intermetallic Ba3Sr2Ag2 (C2/m) by r²SCAN => elastic constant C46 -0.2 GPa
CaIrO3-type sodium magnesium fluoride by r²SCAN => elastic constant C11 174 GPa, elastic constant C12 33.0 GPa, elastic constant C13 24.5 GPa, elastic constant C22 103 GPa, elastic constant C23 49.6 GPa, elastic constant C33 165 GPa
InCr2F6 (C2) by r2SCAN+U => elastic constant C44 11.3 GPa, elastic constant C55 10.1 GPa, elastic constant C66 12.3 GPa, elastic constant C15 2.9 GPa, elastic constant C25 -4.0 GPa, elastic constant C35 -1.4 GPa
Na10Be4Si4O17 (P-43m) by r²SCAN => elastic constant C11 135 GPa, elastic constant C12 46.1 GPa, elastic constant C44 36.1 GPa
CrO(SeO4) (P-1) by r²SCAN => elastic constant C11 141 GPa, elastic constant C12 45.8 GPa, elastic constant C13 62.4 GPa, elastic constant C22 144 GPa, elastic constant C23 55.1 GPa, elastic constant C33 226 GPa
Ba2MgB2S6 (C2/m) by r²SCAN => elastic constant C46 4.3 GPa
C18H12F4MnN2O6 (P-1) by r2SCAN+rVV10 => elastic constant C45 13.0 GPa, elastic constant C46 -0.3 GPa, elastic constant C56 0.7 GPa
Nb2W3Mo2 (C2/m) by r²SCAN => elastic constant C46 -2.4 GPa
rock-salt germanium selenide (Fm-3m) by r²SCAN => elastic constant C11 174 GPa, elastic constant C12 6.7 GPa, elastic constant C44 34.6 GPa
RuAl2 (Fddd) by r²SCAN => elastic constant C44 76.9 GPa, elastic constant C55 126 GPa, elastic constant C66 105 GPa
In2TeS4 (I4/m) by r2SCAN+rVV10 => elastic constant C11 56.2 GPa, elastic constant C12 0.4 GPa, elastic constant C13 11.1 GPa, elastic constant C33 96.4 GPa, elastic constant C44 11.7 GPa, elastic constant C66 16.0 GPa
intermetallic Co7Al3 (C2/m) by r²SCAN => elastic constant C44 76.2 GPa, elastic constant C55 124 GPa, elastic constant C66 140 GPa, elastic constant C15 49.1 GPa, elastic constant C25 -23.7 GPa, elastic constant C35 -16.2 GPa
Hf2Nb2Zn (I4/mmm) by r²SCAN => elastic constant C11 200 GPa, elastic constant C12 100 GPa, elastic constant C13 101 GPa, elastic constant C33 175 GPa, elastic constant C44 49.4 GPa, elastic constant C66 59.6 GPa
intermetallic ScAu4In (C2/m) by r²SCAN => elastic constant C11 214 GPa, elastic constant C12 103 GPa, elastic constant C13 93.5 GPa, elastic constant C22 137 GPa, elastic constant C23 101 GPa, elastic constant C33 132 GPa
LuPb2 (I4/mmm) by r²SCAN (remark: elastically unstable) => elastic constant C11 39.0 GPa, elastic constant C12 76.4 GPa, elastic constant C13 48.0 GPa, elastic constant C33 60.1 GPa, elastic constant C44 26.5 GPa, elastic constant C66 9.1 GPa
Y2(SeO3)3 (P-1) by r²SCAN => elastic constant C11 151 GPa, elastic constant C12 17.2 GPa, elastic constant C13 10.0 GPa, elastic constant C22 80.6 GPa, elastic constant C23 33.1 GPa, elastic constant C33 97.8 GPa
C10H15NO (P2_1) by r2SCAN+rVV10 => elastic constant C46 -2.8 GPa
Ta6Mn5Co (Immm) by r²SCAN => elastic constant C11 402 GPa, elastic constant C12 144 GPa, elastic constant C13 197 GPa, elastic constant C22 458 GPa, elastic constant C23 142 GPa, elastic constant C33 402 GPa
palladium gold boride (Pd4AuB) (C2/c) by r²SCAN => elastic constant C11 226 GPa, elastic constant C12 137 GPa, elastic constant C13 148 GPa, elastic constant C22 236 GPa, elastic constant C23 147 GPa, elastic constant C33 215 GPa
CPSc4Se2 (P2/m) by r²SCAN => elastic constant C46 12.7 GPa
intermetallic TbNiIn2 (Cmcm) by r²SCAN => elastic constant C44 55.0 GPa, elastic constant C55 82.1 GPa, elastic constant C66 36.8 GPa
indium niobium sulfide (InNbS2) (P-6m2) by r²SCAN => elastic constant C11 139 GPa, elastic constant C12 47.1 GPa, elastic constant C13 5.4 GPa, elastic constant C33 123 GPa, elastic constant C44 16.1 GPa
copper magnesium tin telluride (Cu2MgSnTe4) (P-42m) by r2SCAN+rVV10 => elastic constant C11 64.9 GPa, elastic constant C12 41.8 GPa, elastic constant C13 41.7 GPa, elastic constant C33 67.7 GPa, elastic constant C44 24.7 GPa, elastic constant C66 27.2 GPa
hafnium germanide (Hf3Ge2) (P4/mbm) by r²SCAN => elastic constant C11 284 GPa, elastic constant C12 65.5 GPa, elastic constant C13 93.1 GPa, elastic constant C33 220 GPa, elastic constant C44 108 GPa, elastic constant C66 79.3 GPa
SrAu(SeO3)2 (C2/c) by r²SCAN => elastic constant C11 44.3 GPa, elastic constant C12 29.4 GPa, elastic constant C13 30.8 GPa, elastic constant C22 104 GPa, elastic constant C23 59.7 GPa, elastic constant C33 86.8 GPa
manganese zirconium telluride (Mn2ZrTe4) (C2/m) by r2SCAN+rVV10 => elastic constant C44 19.5 GPa, elastic constant C55 26.3 GPa, elastic constant C66 30.9 GPa, elastic constant C15 2.9 GPa, elastic constant C25 0.5 GPa, elastic constant C35 8.3 GPa
TlFeTeO6 (P-31c) by r2SCAN+U => elastic constant C11 272 GPa, elastic constant C12 136 GPa, elastic constant C13 95.3 GPa, elastic constant C33 175 GPa, elastic constant C44 48.3 GPa, elastic constant C15 2.7 GPa
FeLiO10Se4 (Pnc2) by r2SCAN+U => elastic constant C44 35.5 GPa, elastic constant C55 30.0 GPa, elastic constant C66 48.3 GPa
Y2NiIrGa4 (Amm2) by r²SCAN => elastic constant C44 36.6 GPa, elastic constant C55 58.4 GPa, elastic constant C66 92.3 GPa
dhcp iron monohydride (P6_3/mmc) by r²SCAN (remark: elastically unstable) => elastic constant C11 188 GPa, elastic constant C12 226 GPa, elastic constant C13 97.8 GPa, elastic constant C33 212 GPa, elastic constant C44 36.9 GPa
nickel platinum antimonide (Ni6PtSb) (Fm-3m) by r²SCAN => elastic constant C11 275 GPa, elastic constant C12 156 GPa, elastic constant C44 103 GPa
potassium chromium selenide (KCr5Se8) (C2/m) by r²SCAN => elastic constant C44 30.7 GPa, elastic constant C55 26.2 GPa, elastic constant C66 33.2 GPa, elastic constant C15 5.1 GPa, elastic constant C25 4.9 GPa, elastic constant C35 11.2 GPa